A15 niobium-tin (space group Pm-3n), W_Sn center, 1 in 8 / HSE06 / electronic density of states near the Fermi level (within about 0.4 eV) 0.833 states/eV per atom
NbMoSi (space group P-62m), Mn_Mo center, 16.7% Mn / r2SCAN / electronic density of states near the Fermi level (within about 0.4 eV) 0.371 states/eV per atom
PbSi3C2Ge2 (space group Fmm2) / HSE06 / electronic density of states near the Fermi level (within about 0.4 eV) 0.230 states/eV per atom
Ta2Mo2C3 (space group P-1), neutral V_Ta center, 28-atom cell / HSE12s+SOC / electronic density of states near the Fermi level (within about 0.4 eV) 0.293 states/eV per atom
Au4CuInSn6 (space group P1) / optB88-vdW / electronic density of states near the Fermi level (within about 0.4 eV) 0.398 states/eV per atom
ScZr2Al (space group P4/mmm), Hf_Zr center, 25% Hf / r2SCAN+SOC / electronic density of states near the Fermi level (within about 0.4 eV) 0.951 states/eV per atom
NbMo5Pt2 (space group P-4m2), Pd_Pt center, 1 in 8 / r2SCAN / electronic density of states near the Fermi level (within about 0.4 eV) 1.018 states/eV per atom
TaCuZn2 (space group Cmmm) / HSE12s+SOC / electronic density of states near the Fermi level (within about 0.4 eV) 0.310 states/eV per atom
Y2NiAl (space group P4/mmm) / PBEsol / electronic density of states near the Fermi level (within about 0.4 eV) 0.635 states/eV per atom
Rb2NbF6 (space group P-3m1), O_F center, 1 in 18 / r2SCAN (remark: doubtful: the cells may differ in a second way, such as a distortion that only some of them made, so their differences needn't come from the stated change) / electronic density of states near the Fermi level (within about 0.4 eV) 0.023 states/eV per atom
CaFe2Al3 (space group Cmcm), neutral V_Al center (7-fold site), 24-atom cell / SOGGA / electronic density of states near the Fermi level (within about 0.4 eV) 0.787 states/eV per atom / spin polarization around the Fermi energy -30.12 % / net spin magnetization integrated over the cell 12.63 Bohr magnetons / largest local magnetic moment (spin contribution) 1.955 Bohr magnetons
ordered NbTe1.75S0.25 (space group P3m1) / vdW-DF3-opt2 (remark: doubtful: the cells may differ in a second way, such as a distortion that only some of them made, so their differences needn't come from the stated change) / electronic density of states near the Fermi level (within about 0.4 eV) 0.739 states/eV per atom
HfZr2TiSi8 (space group Amm2), Ta substituting for Zr, 1 in 8 / HSE06 / electronic density of states near the Fermi level (within about 0.4 eV) 0.240 states/eV per atom
Cu6ZnO8 (space group I4/mmm), P_O center, 1 in 16 / WC / electronic density of states near the Fermi level (within about 0.4 eV) 0.407 states/eV per atom
PtIn2 (space group Fm-3m), Ru_In center, 1 in 16 / BLYP / electronic density of states near the Fermi level (within about 0.4 eV) 0.428 states/eV per atom
Ag11CuSn3Sb (space group Pmm2), Cd_Ag center (site 6 of 6), 1 in 22 / HSE06 / electronic density of states near the Fermi level (within about 0.4 eV) 0.220 states/eV per atom
ScTiAg4 (space group P4/mmm), Pd_Ag center (next to 5 Ag, 4 Sc and 1 Ti), 1 in 16 / HISS / electronic density of states near the Fermi level (within about 0.4 eV) 0.294 states/eV per atom / spin polarization around the Fermi energy -4.38 % / net spin magnetization integrated over the cell 3.742 Bohr magnetons / largest local magnetic moment (spin contribution) 1.090 Bohr magnetons
HfNbIn (space group I4mm) / PBEsol / electronic density of states near the Fermi level (within about 0.4 eV) 1.023 states/eV per atom
YCu4Ga (space group Cmmm), neutral Y vacancy, 36-atom cell / PBEsol / electronic density of states near the Fermi level (within about 0.4 eV) 0.492 states/eV per atom
Hf2ZrTiN4 (space group P3m1), C substituting for N (next to 6 Hf), 1 in 16 / r2SCAN / electronic density of states near the Fermi level (within about 0.4 eV) 0.272 states/eV per atom
Hf4SSe3Te4 (space group Pm), neutral V_Se center (site 2 of 3), 24-atom cell / HSE03 / electronic density of states near the Fermi level (within about 0.4 eV) 0.261 states/eV per atom
CrSnO2 (space group P63/mmc), Pb_Sn center, 1 in 8 / PBEsol / electronic density of states near the Fermi level (within about 0.4 eV) 0.240 states/eV per atom / spin polarization around the Fermi energy 52.55 % / net spin magnetization integrated over the cell 23.55 Bohr magnetons / largest local magnetic moment (spin contribution) 2.554 Bohr magnetons
WMoGeSi3 (space group P4/mmm) / r2SCAN+SOC / electronic density of states near the Fermi level (within about 0.4 eV) 0.122 states/eV per atom
Sc6MnBi2 (space group P-62m), Si substituting for Bi, 16.7% Si / PBEsol / electronic density of states near the Fermi level (within about 0.4 eV) 0.813 states/eV per atom